We ran r²SCAN+U on Ti2TaO6 (C2/m, No. 12) and found that its crystallographic density D_x is 6.42 g/cm3 and its ΔE vs. competing phases is 48 meV/atom.
When Y3NiAl3TiO12 (Ia-3, No. 206) is calculated with r2SCAN meta-GGA, the crystallographic density D_x is 4.76 g/cm3, the ΔE vs. competing phases is 26 meV/atom and the cohesive energy per atom is 6.67 eV atom⁻¹.
We ran r²SCAN+rVV10 on SnS (P21/c, No. 14) (no spin) and found that its crystallographic density D_x is 5.04 g/cm3 and its cohesive energy per atom is 3.78 eV atom⁻¹. As measured, SnS (Pnma) has a cohesive energy of 682 kJ/mol (heats of formation). As measured, SnS (orthorhombic, Pnma) has a density of 5.22 g/cm³ (298 K).
When NaTlAgMgSbSe4 (R3m, No. 160) is calculated with r²SCAN+rVV10, the crystallographic density D_x is 5.77 g/cm3 and the cohesive energy per atom is 3.16 eV atom⁻¹.
We ran r2SCAN meta-GGA on Fe2Pt3Al (P21/m) and found that its crystallographic density D_x is 14.27 g/cm3, its ΔE vs. competing phases is 1 meV/atom, its cohesive energy per atom is 5.59 eV atom⁻¹ and its N(E_F) is 0.21 per eV per atom.
When Mg3TeSe2 (Cc, No. 9) is calculated with r²SCAN+rVV10, the crystallographic density D_x is 3.51 g/cm3, the ΔE vs. competing phases is 27 meV/atom and the cohesive energy per atom is 3.52 eV atom⁻¹.
We ran r2SCAN meta-GGA on CrTi5N6 (C2/m, No. 12) and found that its crystallographic density D_x is 5.53 g/cm3, its ΔE vs. competing phases is 26 meV/atom, its cohesive energy per atom is 6.37 eV atom⁻¹ and its N(E_F) is 0.32 per eV per atom.
When SrIrO4 (Pbcn, No. 60) is calculated with r2SCAN meta-GGA, the crystallographic density D_x is 6.31 g/cm3, the ΔE vs. competing phases is -11 meV/atom and the cohesive energy per atom is 5.03 eV atom⁻¹.
When Sr7LaMnNb15O48 (P1, No. 1) is calculated with r2SCAN meta-GGA, the crystallographic density D_x is 5.23 g/cm3, the ΔE vs. competing phases is 9 meV/atom and the cohesive energy per atom is 6.61 eV atom⁻¹.
When ZnAl2S4 (Fd-3m) is calculated with r2SCAN meta-GGA, the crystallographic density D_x is 3.27 g/cm3, the ΔE vs. competing phases is -27 meV/atom and the cohesive energy per atom is 4.13 eV atom⁻¹. In the lab, ZnAl2S4 (Fd-3m) shows a density of 3.29 g/cm³ (spinel, X-ray density).
When Bi6Zn2Te4Se2S5 (P-3m1, No. 164) is calculated with r²SCAN+rVV10, the crystallographic density D_x is 6.84 g/cm3, the ΔE vs. competing phases is 60 meV/atom and the cohesive energy per atom is 3.05 eV atom⁻¹.
We ran r²SCAN+rVV10 on AgMgPS4 (Pc, No. 7) and found that its crystallographic density D_x is 3.23 g/cm3, its ΔE vs. competing phases is 48 meV/atom and its cohesive energy per atom is 3.62 eV atom⁻¹.
We ran r2SCAN meta-GGA on Ti18N11 (P3, No. 143) (no spin) and found that its crystallographic density D_x is 5.05 g/cm3, its cohesive energy per atom is 6.27 eV atom⁻¹ and its N(E_F) is 0.474 per eV per atom.
When Ba4IrO7 (P-1, No. 2) is calculated with r2SCAN meta-GGA, the crystallographic density D_x is 6.50 g/cm3 and the cohesive energy per atom is 5.24 eV atom⁻¹.
When AlPoI (P21/c, No. 14) is calculated with r²SCAN+rVV10, the crystallographic density D_x is 5.38 g/cm3, the ΔE vs. competing phases is 5 meV/atom and the cohesive energy per atom is 3.06 eV atom⁻¹.
When PbVO4 (C2/c, No. 15) is calculated with r²SCAN+U, the crystallographic density D_x is 5.50 g/cm3 and the ΔE vs. competing phases is 26 meV/atom.
When MnCoPd2 (Fm-3m) is calculated with r2SCAN meta-GGA, the crystallographic density D_x is 9.48 g/cm3, the ΔE vs. competing phases is 134 meV/atom, the cohesive energy per atom is 4.25 eV atom⁻¹ and the N(E_F) is 0.29 per eV per atom.
When SrLaV2O6 (Fm-3m, No. 225) is calculated with r2SCAN meta-GGA, the crystallographic density D_x is 6.09 g/cm3, the ΔE vs. competing phases is 7 meV/atom, the cohesive energy per atom is 6.38 eV atom⁻¹ and the N(E_F) is 0.31 per eV per atom.
We ran r2SCAN meta-GGA on V7Si (I4/mmm, No. 139) and found that its crystallographic density D_x is 6.09 g/cm3, its ΔE vs. competing phases is 69 meV/atom and its cohesive energy per atom is 4.87 eV atom⁻¹.
We ran r2SCAN meta-GGA on TaCoB2 (Pnma, No. 62) and found that its crystallographic density D_x is 11.56 g/cm3, its ΔE vs. competing phases is 18 meV/atom, its cohesive energy per atom is 6.88 eV atom⁻¹ and its N(E_F) is 0.33 per eV per atom.
When TiPd4In3 (Pmmn, No. 59) is calculated with r2SCAN meta-GGA, the crystallographic density D_x is 10.02 g/cm3, the ΔE vs. competing phases is 11 meV/atom, the cohesive energy per atom is 4.12 eV atom⁻¹ and the N(E_F) is 0.48 per eV per atom.
We ran r²SCAN+U+rVV10 on Cu9O8(O2) (P21/c) and found that its crystallographic density D_x is 6.26 g/cm3 and its ΔE vs. competing phases is 41 meV/atom.
When CsCuAl3Si (P4/nmm, No. 129) is calculated with r²SCAN+rVV10, the crystallographic density D_x is 3.93 g/cm3, the ΔE vs. competing phases is 12 meV/atom, the cohesive energy per atom is 3.65 eV atom⁻¹ and the N(E_F) is 0.18 per eV per atom.
We ran r2SCAN meta-GGA on LiZnAsO4 (I-4, No. 82) and found that its crystallographic density D_x is 3.91 g/cm3, its ΔE vs. competing phases is 31 meV/atom and its cohesive energy per atom is 4.17 eV atom⁻¹.
When GeAs (C2/m, No. 12) is calculated with r2SCAN meta-GGA, the crystallographic density D_x is 4.73 g/cm3, the ΔE vs. competing phases is -11 meV/atom and the cohesive energy per atom is 3.43 eV atom⁻¹. When GeAs (C2/m) is measured, the density is 5.37 g/cm³ (SiAs type, directly measured density).
We ran r2SCAN meta-GGA on Ba2(O2)3 (C2/m, No. 12) and found that its crystallographic density D_x is 4.73 g/cm3, its ΔE vs. competing phases is 98 meV/atom, its cohesive energy per atom is 4.11 eV atom⁻¹ and its N(E_F) is 0.10 per eV per atom.
We ran r2SCAN meta-GGA on YCuSe2 (Pnma, No. 62) and found that its crystallographic density D_x is 5.49 g/cm3, its ΔE vs. competing phases is 13 meV/atom and its cohesive energy per atom is 4.69 eV atom⁻¹. Experiment gives YCuSe2 (trigonal, P-3) a density of 5.57 g/cm³ (X-ray).
We ran r2SCAN meta-GGA on CrRu11AlGe11 (P3) and found that its crystallographic density D_x is 9.66 g/cm3, its ΔE vs. competing phases is 51 meV/atom and its cohesive energy per atom is 5.24 eV atom⁻¹.
When chalcopyrite CuGaTe2 is calculated with r²SCAN+rVV10, the crystallographic density D_x is 6.00 g/cm3, the ΔE vs. competing phases is -33 meV/atom and the cohesive energy per atom is 3.36 eV atom⁻¹. Measurements on it find a density of 5.99 g/cm³ (chalcopyrite) and a cohesive energy of 3.239 eV per atom (heat of atomization).
When Tm3YBi4 (Pm-3m, No. 221) is calculated with r2SCAN meta-GGA, the crystallographic density D_x is 9.72 g/cm3, the ΔE vs. competing phases is 3 meV/atom and the N(E_F) is 0.10 per eV per atom.
When MnAl2 (C2/c) (no spin) is calculated with r2SCAN meta-GGA, the crystallographic density D_x is 4.64 g/cm3, the cohesive energy per atom is 3.51 eV atom⁻¹ and the N(E_F) is 1.317 per eV per atom.
When Ni3Pb2Si (P63/mmc, No. 194) is calculated with r2SCAN meta-GGA, the crystallographic density D_x is 9.75 g/cm3, the cohesive energy per atom is 4.17 eV atom⁻¹ and the N(E_F) is 0.632 per eV per atom.